The (11-20) face of Ni3PtCo (space group R3m) (3.9 Å slab) was studied in HSEsol, where its WF equals 4.57 eV.
Niobium replacing zirconium in a sheet of TiZrS4 (1 out of 6) was studied in DFT-HSE06, where its WF equals 5.71 eV.
Within r2SCAN+SOC, the (10-10) face of Cu6Y2Ca (space group P6/mmm) (12.5 Å slab) is found to have a WF of 3.70 eV.
The (100) face of Au3Sc (space group Pmmn) (4.8 Å slab) was studied in WC, where its WF equals 4.39 eV.
Within TASK, a neutral vacancy on the bromine sublattice (4-fold site) in a sheet of Y2OBr2 (20 atoms/cell) (remark: doubtful) is found to have a WF of 3.30 eV.
The (001) face of CuMn4S8 (space group F-43m) (4.6 Å slab) was studied in DFT-r2SCAN (remark: not the ground state), where its WF equals 5.66 eV.
Within vdW-DF-C09, a sheet of HfZr2TiTe8 (space group P2/m) (2 layers) (remark: doubtful) is found to have a WF of 4.92 eV.
The (001) face of Al3Ir (space group Cmcm) (12.7 Å slab) was studied in DFT-PBEsol, where its WF equals 4.28 eV.
Within HISS, the (100) surface of LaNbPO (space group P4/nmm) (8.0 Å film) is found to have a WF of 3.60 eV.
A slab cut parallel to the (001) plane of WNb2 (around 10 angstroms thick, outermost niobium swapped out for tantalum) was studied in DFT-PBEsol, where its WF equals 4.14 eV.
Within DFT-PBEsol, a (010) film of FeCo2B (about 10 Å thick, with Pd for the outermost Co) is found to have a WF of 4.56 eV.
The (101) surface of Sr2BiF2 (space group I4/mmm) (11.6 Å film) was studied in DFT-PBEsol, where its WF equals 1.96 eV.
Within DFT-HSE06, the (11-20) face of GaCuZr (space group P-6m2) (6.2 Å slab) is found to have a WF of 4.20 eV.
Within DFT-r2SCAN, the (010) face of TiHfSi (space group Pnma) (3.6 Å slab) is found to have a WF of 3.48 eV.
Within DFT-PBEsol, the (100) face of Ni8Co4Fe (space group C2/m) (11.7 Å slab) is found to have a WF of 4.61 eV.
The (110) face of In4Au5Ni (space group C2/m) (11.8 Å slab) was studied in DFT-PBEsol, where its WF equals 4.38 eV.